DFT results

NbOI2Cl in C2 was studied in r2SCAN+rVV10, where its electrons per atom (filled shells, Cl 3p) equals 5.4 and its band centre from the valence band top (filled shells, Cl 3p) equals -3.23 eV.

Ca₃Mg₂Ga₄ in C2/m was studied in r2SCAN, where its electrons per atom (filled shells, Ga 4s) equals 1.4, its band centre from the Fermi level (filled shells, Ga 4s) equals -6.19 eV, its electrons per atom (filled shells, Ga 4p) equals 3.1 and its band centre from the Fermi level (filled shells, Ga 4p) equals -1.84 eV.

Nb₆VGa in Pm3̄ was studied in r2SCAN, where its electrons per atom (filled shells, Ga 4p) equals 2.4 and its band centre from the Fermi level (filled shells, Ga 4p) equals -2.51 eV.

anti-cotunnite Mg₂Sn was studied in r2SCAN, where its electrons per atom (filled shells, Sn 5s) equals 1.7, its band centre from the Fermi level (filled shells, Sn 5s) equals -7.64 eV, its electrons per atom (filled shells, Sn 5p) equals 4.4 and its band centre from the Fermi level (filled shells, Sn 5p) equals -2.44 eV.

LaAcNi2Sb2 in P-3m1 was studied in r2SCAN, where its electrons per atom (filled shells, La 5d) equals 2.1, its band centre from the Fermi level (filled shells, La 5d) equals -2.52 eV, its electrons per atom (filled shells, La 4f) equals 0.2, its band centre from the Fermi level (filled shells, La 4f) equals -1.63 eV, its electrons per atom (filled shells, Ac 6d) equals 2.2 and its electrons per atom (filled shells, Ac 5f) equals 0.4.

Within r2SCAN, Gd₂TcGa₆ in Fm3̄m is found to have an electrons per atom (filled shells, Ga 4s) of 1.0, a band centre from the Fermi level (filled shells, Ga 4s) of -6.56 eV, an electrons per atom (filled shells, Ga 4p) of 2.1 and a band centre from the Fermi level (filled shells, Ga 4p) of -3.32 eV.

Hf2Se3 in C2/m was studied in r2SCAN, where its electrons per atom (filled shells, Hf 5d) equals 3.0, its electrons per atom (filled shells, Se 4p) equals 4.5 and its band centre from the Fermi level (filled shells, Se 4p) equals -4.61 eV.

Within r2SCAN, Mg₅MnSe₆ in C2/m is found to have an electrons per atom (filled shells, Mn 3d) of 5.3, a band centre from the valence band top (filled shells, Mn 3d) of -2.76 eV, an electrons per atom (filled shells, Se 4p) of 5.4 and a band centre from the valence band top (filled shells, Se 4p) of -2.50 eV.

MnAl in Pmma was studied in r2SCAN, where its electrons per atom (filled shells, Mn 3d) equals 5.8, its band centre from the Fermi level (filled shells, Mn 3d) equals -2.48 eV, its electrons per atom (filled shells, Al 3p) equals 2.5 and its band centre from the Fermi level (filled shells, Al 3p) equals -3.73 eV.

Within r2SCAN, Sc3ZrPt12 in P4/mmm is found to have an electrons per atom (filled shells, Sc 3d) of 1.8, a band centre from the Fermi level (filled shells, Sc 3d) of -3.12 eV, an electrons per atom (filled shells, Zr 4d) of 2.9, a band centre from the Fermi level (filled shells, Zr 4d) of -3.71 eV, an electrons per atom (filled shells, Pt 5d) of 9.0 and a band centre from the Fermi level (filled shells, Pt 5d) of -3.43 eV.

Within r2SCAN, La2NiAg2 in C2/m is found to have an electrons per atom (filled shells, La 5d) of 2.3, a band centre from the Fermi level (filled shells, La 5d) of -1.91 eV, an electrons per atom (filled shells, La 4f) of 0.2, a band centre from the Fermi level (filled shells, La 4f) of -1.79 eV, an electrons per atom (filled shells, Ni 3d) of 8.9 and a band centre from the Fermi level (filled shells, Ni 3d) of -1.71 eV.

Na₂Sr₃ZrO₆ in C2/m was studied in r2SCAN, where its electrons per atom (filled shells, Zr 4d) equals 1.8, its band centre from the valence band top (filled shells, Zr 4d) equals -1.99 eV, its electrons per atom (filled shells, O 2p) equals 5.2 and its band centre from the valence band top (filled shells, O 2p) equals -1.07 eV.

Within r2SCAN, Na₃PaSn₂S₆ in C2/m is found to have an electrons per atom (filled shells, S 3p) of 4.7 and a band centre from the valence band top (filled shells, S 3p) of -2.61 eV.

Within r2SCAN, Ba₂CuAu₃As₄ in P4̄m2 is found to have an electrons per atom (filled shells, As 4s) of 1.8, a band centre from the Fermi level (filled shells, As 4s) of -10.98 eV, an electrons per atom (filled shells, As 4p) of 4.0 and a band centre from the Fermi level (filled shells, As 4p) of -3.29 eV.

Pd₁₂In₃Bi in P4/mmm was studied in r2SCAN, where its electrons per atom (filled shells, Bi 6s) equals 1.7, its band centre from the Fermi level (filled shells, Bi 6s) equals -11.15 eV, its electrons per atom (filled shells, Bi 6p) equals 2.9 and its band centre from the Fermi level (filled shells, Bi 6p) equals -4.56 eV.

GaPO₂S₂ in C2 was studied in r2SCAN, where its electrons per atom (filled shells, Ga 4s) equals 0.8, its band centre from the valence band top (filled shells, Ga 4s) equals -7.69 eV, its electrons per atom (filled shells, Ga 4p) equals 1.0, its band centre from the valence band top (filled shells, Ga 4p) equals -4.69 eV, its electrons per atom (filled shells, P 3p) equals 1.4 and its band centre from the valence band top (filled shells, P 3p) equals -5.79 eV.

CaIr₂P in I4₁/amd was studied in r2SCAN, where its electrons per atom (filled shells, Ir 5d) equals 8.1, its band centre from the Fermi level (filled shells, Ir 5d) equals -3.13 eV, its electrons per atom (filled shells, P 3p) equals 3.6 and its band centre from the Fermi level (filled shells, P 3p) equals -5.61 eV.

Within r2SCAN+rVV10, Sr3Cu2Sb4 in C2/m is found to have an electrons per atom (filled shells, Cu 3d) of 9.8, a band centre from the Fermi level (filled shells, Cu 3d) of -3.35 eV, an electrons per atom (filled shells, Sb 5s) of 1.7, a band centre from the Fermi level (filled shells, Sb 5s) of -9.67 eV, an electrons per atom (filled shells, Sb 5p) of 4.3 and a band centre from the Fermi level (filled shells, Sb 5p) of -2.89 eV.

NaBa₃Y₃Si₆O₂₀ in Ama2 was studied in r2SCAN, where its electrons per atom (filled shells, O 2p) equals 5.2 and its band centre from the valence band top (filled shells, O 2p) equals -2.03 eV.

Within r2SCAN, Y₆AgSi₂S₁₄ in P1 is found to have an electrons per atom (filled shells, Ag 4d) of 9.6, a band centre from the valence band top (filled shells, Ag 4d) of -4.19 eV, an electrons per atom (filled shells, Y 4d) of 1.7, an electrons per atom (filled shells, Si 3p) of 2.2, an electrons per atom (filled shells, S 3p) of 4.7 and a band centre from the valence band top (filled shells, S 3p) of -2.71 eV.

Gd₆UO₁₂ in R3̄ was studied in r2SCAN, where its electrons per atom (filled shells, Gd 5d) equals 1.2, its band centre from the valence band top (filled shells, Gd 5d) equals -2.28 eV, its electrons per atom (filled shells, Gd 4f) equals 7.1, its band centre from the valence band top (filled shells, Gd 4f) equals -2.08 eV, its electrons per atom (filled shells, U 6d) equals 1.7 and its band centre from the valence band top (filled shells, U 6d) equals -3.53 eV.

Within r2SCAN, Sr3MgIn2 in P4/mmm is found to have an electrons per atom (filled shells, In 5s) of 1.7, a band centre from the Fermi level (filled shells, In 5s) of -5.15 eV, an electrons per atom (filled shells, In 5p) of 2.8 and a band centre from the Fermi level (filled shells, In 5p) of -1.18 eV.

Mn₂Rh₃Sn in Cmmm was studied in r2SCAN, where its electrons per atom (filled shells, Sn 5p) equals 2.7 and its band centre from the Fermi level (filled shells, Sn 5p) equals -4.34 eV.

Sc₃AgC in Imma was studied in r2SCAN, where its electrons per atom (filled shells, Sc 3d) equals 1.8, its band centre from the Fermi level (filled shells, Sc 3d) equals -1.73 eV, its electrons per atom (filled shells, Ag 4d) equals 9.7, its band centre from the Fermi level (filled shells, Ag 4d) equals -5.04 eV, its electrons per atom (filled shells, C 2p) equals 3.6 and its band centre from the Fermi level (filled shells, C 2p) equals -2.34 eV.